First-principles data

## (2×2)-O_hcp/Ru(0001) at θ_O = 0.25, C atom (bonded to 3 H and Ga; C-Ga 2.03 Å) of intact adsorbed GaMe3, at a coverage of 0.99/nm²
r2SCAN+rVV10 results
remark: at best metastable, as a reacted form is lower
min. C-H bond distance: 1.09 Å
largest bonded C–H distance: 1.13 Å
perpendicular height above the outermost heavy atom of the adsorbate-free substrate: 1.5 Å

## CH$_3$-terminated amorphous SiO$_2$ (4.1 Si-CH$_3$ nm⁻²), C atom (in a molecule with no bond to the surface; bonded to 3 H and N; one of 4 alike) of intact adsorbed Zr(NEtMe)4, at a coverage of 0.69/nm²
r2SCAN+rVV10 results
remark: one small patch, and a learned potential made the glass
min. C-H bond distance: 1.09 Å
largest bonded C–H distance: 1.10 Å
length of the C–N bond: 1.45 Å
perpendicular height above the outermost heavy atom of the adsorbate-free substrate: 3.6 Å

## Si(100)-(2×1):H with H–Si–Si–H dimers, C atom (in CH3; bonded to 3 H, and to Si of the surface) of reacted GaMe3 (split into C2H6Ga (on Si) and CH3 (on Si)), at a coverage of 0.85/nm²
r2SCAN+rVV10 results
remark: other products may be lower
min. C-H bond distance: 1.09 Å
largest bonded C–H distance: 1.10 Å
adsorbate–substrate bond distance d(C–Si): 1.89 Å
perpendicular height above the outermost heavy atom of the adsorbate-free substrate: 1.8 Å

## hydroxylated α-Al$_2$O$_3$(0001) (15.3 bridging OH/nm²), C atom (in C2H6Al; bonded to 3 H and Al; one of 2 alike) of the adsorbed product of the step O-SiMe3* + AlMe3 → O-AlMe2* + SiMe4 (earlier: SiMe3(NMe2) binds at O-H and loses NMe2 as HNMe2), at a coverage of 0.73/nm²
r2SCAN+rVV10 results
remark: the product may have lower forms
min. C-H bond distance: 1.09 Å
largest bonded C–H distance: 1.10 Å
length of the C–Al bond: 1.99 Å
perpendicular height above the outermost heavy atom of the adsorbate-free substrate: 2.6 Å